Computed values

Calculations on ZrFeSi in Pnma with r2SCAN meta-GGA yield a shear modulus μ of 97.7 GPa and a modulus of elasticity of 241 GPa.